Calculated properties

SrZn₃ (space group C2/m) by hybrid DFT (HSE06) → density of states within about 0.4 eV of the Fermi level 0.406 states/eV per atom
Ti₅Rh₄Pd (101) (space group P4/mmm), film thickness 11.5 Å by r2SCAN+D3(BJ) → surface energy 2.7 J/m²
GeSSe (space group Pmm2) by rVV10 (remark: doubtful: it relaxed to a cell whose proportions differ from the given one's by over 8%) → volume 25 Å³ per atom
orthorhombic InS, Sc substituting for In (Sc_In), substituted fraction x = 1/16 by hybrid DFT (HSE06) (remark: doubtful: it includes the strain energy of another functional's geometry) → substitution energy -1.7 eV
Mo₃VS₆Se₂ (space group P6̄m2), Sb substituting for Mo (Sb_Mo) (site 2 of 2), substituted fraction x = 1/9 by rVV10 (remark: doubtful: the moment doesn't fit the electron count, so bands are partly filled on this k-mesh) → density of states within about 0.4 eV of the Fermi level 0.212 states/eV per atom, spin polarisation near the Fermi level -9.08 %, net spin moment of the cell 2.886 μB, largest spin moment on one atom 0.922 μB
AsSBr (space group P2₁/m), isolated sheet, 1-layer slab by PET-OMAD-S+D3(BJ) (machine-learned potential) → cleavage energy 0.4 J/m²
Ta₅Mo₄Pt (110) (space group P4/mmm), film thickness 4.6 Å by PET-OMAD-S (machine-learned potential) → surface energy 2.6 J/m²
HfCrAl₄ (001) (space group Pmma), film thickness 6.6 Å by hybrid DFT (HSE06) (remark: doubtful: it includes the strain energy of another functional's geometry) → surface energy 0.8 J/m²
NaAuSe₂ (010) (space group P2₁/c), film thickness 12.5 Å by DFT-PBEsol → electron affinity 4.5 eV
TaMoS2Se2 (space group P2/m), sheet, 1 layer by DFT (LDA) (remark: doubtful) → work function 6.1 eV
Pb₂FeBiO₆ (space group C2/m) by DFT-PBEsol (remark: not the ground state) → net moment 0.3 μB per atom
Mo₃Co₅ (space group Cmmm) by optB88-vdW (remark: doubtful: it includes the strain energy of another functional's geometry) → energy of formation 0.0 eV per atom
Hf₂Ti₂NiPd (space group Pmn2₁) by TASK → density of states within about 0.4 eV of the Fermi level 0.774 states/eV per atom
Sr₂ZnO₃ (space group C2/c), Al substituting for Zn (Al_Zn), substituted fraction x = 1/4 by DFT-PBEsol → computed widest gap near the Fermi level 2.353 eV, computed gap between filled and empty levels 0.000 eV
Ta₂NbNi₃Al₆ (space group Cm), neutral missing Al atom (V_Al) (site 1 of 6), 36-atom simulation cell, with respect to the elemental phases by DFT-PBEsol → defect formation energy 2.1 eV
1T-TiS₂ (space group P3̄m1) by HSE06+D3(BJ) → computed widest gap near the Fermi level 0.413 eV, computed gap between filled and empty levels 0.413 eV [lab value: band gap = 0.3 eV (CdI2 type, single crystal)]